Calculated properties

1. HfO₆Si₂ (space group C2/c): DFT (PBEsol) formation energy -3.1 eV atom⁻¹
2. Al₃MgPd₄ (space group Im3̄m): hybrid DFT (HSE06) (remark: doubtful: it includes the strain energy of another functional's geometry) formation energy -1.0 eV atom⁻¹